When an adlayer of CH3O on Ru(10-15) (1.35 nm² cell) is calculated with optB88-vdW//rev-vdW-DF2 (remark: at best metastable in rev-vdW-DF2; a forced packing, past saturation), the mean formation energy per adsorbate at 12.6 per nm², referenced to CH$_{4}$(g), H$_{2}$O(g) and H$_{2}$(g) is 1.18 eV.
We ran rev-vdW-DF2 on an overlayer of N atoms on the mixed Si/Ti termination of C54-type TiSi$_{2}$(131) (axes chosen so that a < b < c) (supercell area of 1.11 nm²) (remark: not checked against measurements; the surface itself rearranges) and found that its average formation energy per adsorbate at a coverage of 16.3 nm⁻², relative to gas-phase N$_{2}$ is -1.17 eV.
When an adlayer of Cp on Ru/Si-terminated CsCl-type RuSi(110) (supercell area of 0.97 nm²) is calculated with rev-vdW-DF2 (remark: not checked against measurements), the average formation energy per adsorbate at a coverage of 1.0 nm⁻², relative to gas-phase CH$_{4}$ and H$_{2}$ is 5.10 eV, the average formation energy per adsorbate at a coverage of 2.1 nm⁻², relative to gas-phase CH$_{4}$ and H$_{2}$ is 5.05 eV, the average formation energy per adsorbate at a coverage of 3.1 nm⁻², relative to gas-phase CH$_{4}$ and H$_{2}$ is 5.33 eV and the average formation energy per adsorbate at a coverage of 4.1 nm⁻², relative to gas-phase CH$_{4}$ and H$_{2}$ is 5.49 eV.
When adsorbed CH on the (211) surface of iridium (supercell area of 1.09 nm²) is calculated with optB88-vdW//rev-vdW-DF2 (remark: lies above a mixture of thinner and denser layers in rev-vdW-DF2), the average formation energy per adsorbate at a coverage of 13.7 nm⁻², relative to gas-phase CH$_{4}$ and H$_{2}$ is 1.22 eV.
We ran rev-vdW-DF2 on atomic bromine adsorbed as a layer on Si-terminated TaSi$_{2}$(10$\bar{1}$2) (supercell area of 1.53 nm²) (remark: not checked against measurements; the surface itself rearranges) and found that its average formation energy per adsorbate at a coverage of 7.9 nm⁻², relative to gas-phase Br$_{2}$ is -1.68 eV and its average formation energy per adsorbate at a coverage of 9.2 nm⁻², relative to gas-phase Br$_{2}$ is -1.53 eV.
We ran rev-vdW-DF2 on a layer of adsorbed C5H5 on a Pt(111) slab (supercell area of 1.69 nm²) (remark: not checked against measurements; a forced packing, past saturation) and found that its average formation energy per adsorbate at a coverage of 4.7 nm⁻², relative to gas-phase CH$_{4}$ and H$_{2}$ is 5.63 eV.
We ran RPBE//rev-vdW-DF2 on an adlayer of (CH3)3CN on Mo(110) (1.12 nm² cell) (remark: not checked against measurements; a forced packing, past saturation) and found that its mean formation energy per adsorbate at 4.5 per nm², referenced to CH$_{4}$(g), NH$_{3}$(g) and H$_{2}$(g) is 4.20 eV.
We ran rev-vdW-DF2 on an adlayer of Cp on Ni-terminated δ-Ni2Si(100) (axes b < a < c) (1.57 nm² cell) (remark: not checked against measurements) and found that its average formation energy per adsorbate at a coverage of 4.5 nm⁻², relative to gas-phase CH$_{4}$ and H$_{2}$ is 5.53 eV.
When an adlayer of EtCp on Al/Ir-terminated IrAl(110) (1.79 nm² cell) is calculated with optB88-vdW//rev-vdW-DF2 (remark: not checked against measurements), the average formation energy per adsorbate at a coverage of 0.6 nm⁻², relative to gas-phase CH$_{4}$ and H$_{2}$ is 5.73 eV, the average formation energy per adsorbate at a coverage of 1.1 nm⁻², relative to gas-phase CH$_{4}$ and H$_{2}$ is 5.79 eV, the average formation energy per adsorbate at a coverage of 1.7 nm⁻², relative to gas-phase CH$_{4}$ and H$_{2}$ is 5.79 eV, the average formation energy per adsorbate at a coverage of 2.2 nm⁻², relative to gas-phase CH$_{4}$ and H$_{2}$ is 5.81 eV, the average formation energy per adsorbate at a coverage of 2.8 nm⁻², relative to gas-phase CH$_{4}$ and H$_{2}$ is 6.03 eV and the average formation energy per adsorbate at a coverage of 3.9 nm⁻², relative to gas-phase CH$_{4}$ and H$_{2}$ is 6.25 eV.
When atomic nickel adsorbed as a layer on Si-terminated NiSi$_{2}$(111) (supercell area of 1.15 nm²) is calculated with optB88-vdW//rev-vdW-DF2 (remark: not checked against measurements; the surface itself rearranges; lies above a mixture of thinner and denser layers in rev-vdW-DF2), the mean energy of formation per adsorbate from Ni(s) at 7.8 per nm² is -0.23 eV and the mean energy of formation per adsorbate from Ni(s) at 10.4 per nm² is -0.28 eV.
When PtSi(011) (axes b < a < c), Si-terminated, with an atomic O adlayer (supercell area of 1.58 nm²) is calculated with rev-vdW-DF2 (remark: not checked against measurements), the average formation energy per adsorbate at a coverage of 0.6 nm⁻², relative to gas-phase O$_{2}$ is -2.68 eV.
When an adsorbed layer of N(CH$_{3}$)$_{2}$ on Al-terminated Al$_{3}$Ti(110) (supercell area of 1.4 nm²) is calculated with RPBE//rev-vdW-DF2 (remark: not checked against measurements), the mean formation energy per adsorbate at 5.7 per nm², referenced to CH$_{4}$(g), NH$_{3}$(g) and H$_{2}$(g) is 2.73 eV and the mean formation energy per adsorbate at 6.4 per nm², referenced to CH$_{4}$(g), NH$_{3}$(g) and H$_{2}$(g) is 3.09 eV.
When atomic iodine adsorbed as a layer on Al-terminated Al$_{3}$Ta(110) (supercell area of 1.4 nm²) is calculated with r²SCAN+rVV10//rev-vdW-DF2 (remark: not checked against measurements), the average formation energy per adsorbate at a coverage of 0.7 nm⁻², relative to gas-phase I2 is -1.86 eV, the average formation energy per adsorbate at a coverage of 1.4 nm⁻², relative to gas-phase I2 is -1.83 eV, the average formation energy per adsorbate at a coverage of 2.9 nm⁻², relative to gas-phase I2 is -1.79 eV, the average formation energy per adsorbate at a coverage of 4.3 nm⁻², relative to gas-phase I2 is -1.73 eV, the average formation energy per adsorbate at a coverage of 5.0 nm⁻², relative to gas-phase I2 is -1.64 eV and the average formation energy per adsorbate at a coverage of 5.7 nm⁻², relative to gas-phase I2 is -1.57 eV.
We ran RPBE//rev-vdW-DF2 on a layer of Br adatoms on the Si-terminated TiSi(210) surface (b < c < a setting) (supercell area of 0.97 nm²) (remark: not checked against measurements) and found that its average formation energy per adsorbate at a coverage of 1.0 nm⁻², relative to gas-phase Br$_{2}$ is -1.66 eV, its average formation energy per adsorbate at a coverage of 2.1 nm⁻², relative to gas-phase Br$_{2}$ is -1.64 eV, its average formation energy per adsorbate at a coverage of 4.1 nm⁻², relative to gas-phase Br$_{2}$ is -1.59 eV, its average formation energy per adsorbate at a coverage of 6.2 nm⁻², relative to gas-phase Br$_{2}$ is -1.38 eV, its average formation energy per adsorbate at a coverage of 7.2 nm⁻², relative to gas-phase Br$_{2}$ is -1.30 eV and its average formation energy per adsorbate at a coverage of 8.2 nm⁻², relative to gas-phase Br$_{2}$ is -1.13 eV.
When an adlayer of CN on W(110) (1.14 nm² cell) is calculated with rev-vdW-DF2, the mean formation energy per adsorbate at 6.1 per nm², referenced to CH$_{4}$(g), NH$_{3}$(g) and H$_{2}$(g) is 0.59 eV and the mean formation energy per adsorbate at 7.0 per nm², referenced to CH$_{4}$(g), NH$_{3}$(g) and H$_{2}$(g) is 0.65 eV.
We ran r²SCAN+rVV10//rev-vdW-DF2 on an adlayer of NiCp on Ni(111) (1.32 nm² cell) (remark: not checked against measurements; lies above a mixture of thinner and denser layers in rev-vdW-DF2; its magnetic state may differ from rev-vdW-DF2's) and found that its mean energy of formation per adsorbate from Ni(s), CH$_{4}$(g) and H$_{2}$(g) at 2.3 per nm² is 5.78 eV.